DFT results

1. clean GaAs(001)-c(4×4)β, strained by −3.0% in its plane, neutral In atom on Ga's site, surface supercell of 1.20 nm²: HSE06-D3(BJ)//r2SCAN+rVV10 (remark: r2SCAN+rVV10 missed its lab check) segregation energy, atomic layer 9 → atomic layer 3 (negative values favor segregation) -0.25 eV, segregation energy from the ninth to the fifth atomic layer (negative if favourable) -0.05 eV, segregation energy from the ninth to the seventh atomic layer (negative if favourable) -0.04 eV